According to r2SCAN+U, AgCuCrF6 (C2/c) (at a temperature of 300 K) has a cubic anharmonic force as a percentage of the harmonic force at classical thermal displacements of 21, a four-phonon percentage of the total scattering rate of heat-carrying phonons of 17 and a wave-like tunneling share of κL in percent of 29.